| Formula | Space group | System | Functional | Remark | Result |
|---|---|---|---|---|---|
| tetragonal Y₂Ni₃AlGe₄ | P-4m2 | - | r2SCAN+rVV10 | doubtful | electronic density of states near the Fermi level (within about 0.2 eV) 0.296 states/eV per atom |
| hexagonal Ni₃In₂Bi | P6/mmm | P6/mmm order with 33% unlike pairs | GGA-PBEsol | - | formation energy from the elements -0.10 eV atom⁻¹ |
| tetragonal TaV₂Nb₂Si₁₀ | I4/mmm | at 2.5 GPa | DFT-LDA | - | calculated electronic band gap 0.00 eV |
| L21 Co₂FeSi | - | +3.6% shear strain between [001] and [110] | optPBE-vdW | doubtful: the average over energy may be far from the value at the Fermi level itself, and can even change the other way | electronic density of states near the Fermi level (within about 0.2 eV) 1.206 states/eV per atom |
| PtPd | Pmmn | - | PBEsol+SOC | - | calculated electronic band gap 0.00 eV |
| cubic Cs₂NaCoC₆N₆ | Fm-3m | +2.4% biaxial strain in the (001) plane | HSE06 hybrid DFT | - | atomic volume 21.4 Å³ per atom |
| Ga2S2Te | I41md | +1% uniaxial strain along [100], other dimensions held | r2SCAN meta-GGA | doubtful | hole conductivity effective mass (directional harmonic mean) 1.723 m₀ |
| B7NAs6 | I-4m2 | - | GFN1-xTB (tight binding) | - | hole conductivity effective mass (directional harmonic mean) 0.253 m₀ |
| rhombohedral La₅As₄Bi | R-3m | - | SevenNet-l3i5 (machine-learned potential) | - | G_VRH 28.55 GPa; VRH-averaged elastic modulus E 74.15 GPa; elastic modulus C11 95.84 GPa; elastic modulus C12 37.11 GPa; elastic modulus C13 49.67 GPa; elastic modulus C33 87.24 GPa |
| C12H8AgN5O3 | C2 | - | r2SCAN+D3(BJ)-ATM | - | CBM effective mass 2.55 m₀ |
| Zr2SnSe6 | P-31m | - | r2SCAN+D3(BJ) | - | G_VRH 18.63 GPa; VRH-averaged elastic modulus E 46.74 GPa; elastic modulus C11 101.7 GPa; elastic modulus C12 29.22 GPa; elastic modulus C13 10.63 GPa; elastic modulus C33 31.89 GPa |
| TaTiSn2Se8 | C2/m | - | r2SCAN meta-GGA | - | average distance from the Ta site to its 6 nearest neighbors 2.596 angstrom |
| cubic Cd₃In | Pm-3m | +2.4% biaxial strain in the (001) plane, other dimensions held | r2SCAN meta-GGA | - | frequency of the lowest Γ-point optical mode (negative values denote imaginary frequencies) 42.03 cm-1 |
| monoclinic ordered Ta₀.₂₅Nb₀.₇₅As | Cm | - | HSE06 hybrid DFT | - | calculated electronic band gap 0.00 eV |
| orthorhombic ordered Y₂PTe₀.₂₅Se₀.₇₅ | Imm2 | - | PET-OMat-S (machine-learned potential) | - | atomic volume 24.3 Å³ per atom |
| Ag4Ge2S4TeSe | Cm | -2% biaxial strain in the (001) plane | r2SCAN meta-GGA | - | cell length a 7.033 angstrom; b-axis length 11.72 angstrom; lattice parameter c 6.941 angstrom; ρ 5.290 g/cm³; mean NN distance 2.343 angstrom; shortest bond length from Ag to its first coordination sphere 2.479 angstrom |